Calculations on the reaction Ru(CH3C(O)CHC(CH2)O)* → Ru* + CH3C(O)CHC(CH2)O* on Al/Ru-terminated RuAl(110) with harmonic transition-state theory on r²SCAN+rVV10//rev-vdW-DF2 (remark: the same calculation in rev-vdW-DF2 missed its lab check on barriers; the saddle has no imaginary mode on a rigid slab; the slab's lower magnetic state isn't used) yield a log10(k_1/s⁻¹), forward step, T = 200 °C of 5.5, a log10(k_1/s⁻¹), forward step, T = 300 °C of 6.9, a log10(k_1/s⁻¹), forward step, T = 400 °C of 7.8 and a lg(k_rev/s⁻¹) at 300 °C, site-normalised, unit coverages of 9.8.
With harmonic transition-state theory on RPBE//rev-vdW-DF2, we obtain for the SiI-elimination step cyclo[CH(SiI)CHCHCHCH]* → (Cp)* + SiI* on a Ni/Si-terminated NiSi(010) slab (cell axes ordered b < a < c) a log10(k_1/s⁻¹), forward step, T = 200 °C of 8.0, a log10(k_1/s⁻¹), forward step, T = 300 °C of 9.0, a log10(k_1/s⁻¹), forward step, T = 400 °C of 9.7 and a lg(k_rev/s⁻¹) at 300 °C, site-normalised, unit coverages of 4.9.